r2SCAN+SOC predicts that a N(i)^0 center in trigonal Ti2TaC2Si in P-3m1 (48 atoms per supercell) has a density of states within about 0.4 eV of the Fermi level of 0.266 states/eV per atom.
DFT (PBEsol) gives orthorhombic Ga2Zn3AlCu10 in Amm2 a density of states within about 0.4 eV of the Fermi level of 0.258 states/eV per atom.
r2SCAN meta-GGA predicts that a Cu(Ga)^0 center in cubic GaCuPdIr in F-43m (32 atoms per supercell) has a density of states within about 0.4 eV of the Fermi level of 0.521 states/eV per atom.
r2SCAN meta-GGA gives Zr3TiPt4Pd8 in I4/mmm (remark: doubtful: the average over energy may be far from the value at the Fermi level itself, and can even change the other way) a density of states within about 0.4 eV of the Fermi level of 0.488 states/eV per atom.
DFT-LDA predicts that an O(i)^0 center in orthorhombic Au3Ba2Si in Pmm2 (24 atoms per supercell) has a density of states within about 0.4 eV of the Fermi level of 0.419 states/eV per atom.
rVV10 gives CoNi3Pt4Se16 in P1 a density of states within about 0.4 eV of the Fermi level of 0.398 states/eV per atom and an energy of mixing from CoPtSe4 and NiPtSe4 in the P1 structure of -3.584 meV/atom.
DFT-LDA predicts that a Ga(B) center in tetragonal Fe2B in I4/mcm (25% Ga-doped) has a density of states within about 0.4 eV of the Fermi level of 0.924 states/eV per atom, a spin polarisation near the Fermi level of -11.77 %, a net spin moment of the cell of 13.69 μB and a largest spin moment on one atom of 1.704 μB.
DFT (PBEsol) predicts that a V(Al)^0 center (next to 9 Al and 3 Ga) in rhombohedral ordered Ga0.4Al0.6 in R-3m (65 atoms per supercell) has a density of states within about 0.4 eV of the Fermi level of 0.381 states/eV per atom.